When BaMg2As2 (100) (I4/mmm, tetragonal) (8.6 Å film) is calculated with DFT (LDA) (remark: doubtful: it includes the strain energy of another functional's geometry), the γ_surf is 0.98 J/m².